Simulation summary

crystal  system  functional  remark  WF shift vs. uncoated substrate (flat-band vacuum-level step) [eV]
clean monoclinic HfO<sub>2</sub>(-111)  ordered monolayer of the phosphonic acid C12H27O3P (R-PO(OH)2 → RPO3H* + H*, R = dodecyl, H* on a surface anion), 4.58 molecules per nm², 2 per cell  optB88-vdW on rev-vdW-DF2 geometries  this kind of calculation missed its lab check; such changes were mostly too negative; a proton has passed between the heads, so the equation gives their average form  -1.31